r²SCAN+rVV10 predicts that the etch step CH3F(g) → CH3 (on 1 N) + F (on 1 Si) (CH3F breaking its C-F bond) on β-Si3N4(0001) surface without terminating groups (1.50 nm² cell) (remark: the surface is metastable, as it has a lower form; charges from the smooth valence density) has a total QTAIM charge of the gas-derived atoms at the transition state of -0.25 e and a total Bader charge of the gas-derived atoms in the adsorbed product state of -0.42 e.
r²SCAN+rVV10 gives the etch step Br2(g) → Br (on 1 Al and 1 N) + Br (on 1 Al) (Br2 breaking its Br-Br bond) on bare (10-10)-oriented AlN substrate (0.93 nm² cell) (remark: charges from the smooth valence density) a total QTAIM charge of the gas-derived atoms at the transition state of -0.53 e and a total Bader charge of the gas-derived atoms in the adsorbed product state of -0.87 e.